{"formula": "ZrSnO4", "sg": "P21/c", "xc": "PET-OMAD-S (machine-learned potential)", "remark": "doubtful: the cell and its end members may not have kept one structure", "mixing energy relative to SnO2 and ZrO2 in the Pa-3 structure [meV/atom]": 60.42}